DFT results

With vdW-DF-cx, we obtain for a (110)-oriented surface of tetragonal CrIr₂Zn [P4/mmm] (5.8 Å thin film) (remark: doubtful) a net magnetization of 0.2 μ_B/atom.
With BEEF-vdW, we obtain for orthorhombic Co₂PtNi₄ [Imm2] a net magnetization of 0.9 μ_B/atom.
Calculations on the (101) surface of EuRu2As2 [I4/mmm] (11.6 Å film) with DFT (r2SCAN) yield a net magnetization of 1.4 μ_B/atom.
Calculations on a (112̄0)-oriented surface of hexagonal TaCrAlC [P6̄m2] (7.4 Å thin film) with hybrid DFT (HSE06) yield a net magnetization of 0.6 μ_B/atom.